the gas-phase fragmentation pathway [LiCl]⁻ → [Cl]⁻ + Li was studied in ωB97M-V//ωB97X-D3(BJ) (remark: not checked against measurements), where its 0 K dissociation energy equals 1.68 eV.
S incorporated on the O sublattice in monoclinic hafnia (space group P21/c, No. 14) (charge -1, spin 1/2, on the O site with 3 Hf at a mean 2.08 Å, about C1 symmetry, nucleus: Hf with 7 O at 2.05 to 2.24 Å, 3.31 Å from the atom with the most spin) was studied in PBEsol on HSE06 geometries, where its spin density integrated over the atom's Voronoi cell equals 0.043 electrons.